Simulation summary

crystal & system & method & energy relative to the unstrained cell [meV/atom] & mean in-plane stress, positive in tension [GPa] \\
\hline
rock-salt indium nitride & -0.8% biaxial strain in the (001) plane & GFN1-xTB (tight binding) & 1.688 & -2.629 \\